We ran r²SCAN+rVV10 on Nb2TeI3 (space group C2/m) and found that its total magnetic moment per atom is 0.00 μB per atom.
We ran r²SCAN+rVV10 on Li₄Zn₇Ge₃P₁₀ (space group No. 5) and found that its total magnetic moment per atom is 0.00 μB per atom.
When CsTlThCl₆ (space group No. 216) is calculated with r²SCAN+rVV10, the total magnetic moment per atom is 0.00 μB per atom.
We ran hybrid DFT (HSE06) on PbBiHg2F7 (space group Cmcm) and found that its total magnetic moment per atom is 0.00 μB per atom.
When NiSiS (space group No. 29) is calculated with DFT (r2SCAN), the total magnetic moment per atom is 0.00 μB per atom.
We ran DFT (r2SCAN) on TlCoS2 (space group R-3m) and found that its total magnetic moment per atom is 0.00 μB per atom.
When La₂GeCl₂ (space group No. 12) is calculated with r²SCAN+rVV10, the total magnetic moment per atom is 0.00 μB per atom.
When NaCd₂ (space group No. 191) is calculated with DFT (r2SCAN), the total magnetic moment per atom is 0.00 μB per atom.